Within transition-state theory on PBEsol with r2SCAN+rVV10's prefactor, one adsorbed gold atom at a step with a triangular microfacet (B type) on the (111) surface of iridium (remark: the same calculation in r2SCAN+rVV10 missed its lab check on barriers) is found to have a rate per path of hopping along the step's foot (25 °C) of 830 s⁻¹, a rate per path of hopping along the step's foot (100 °C) of 60000 s⁻¹, a rate per path of hopping along the step's foot (250 °C) of 7.9e+06 s⁻¹ and a rate per path of hopping along the step's foot (400 °C) of 1.2e+08 s⁻¹.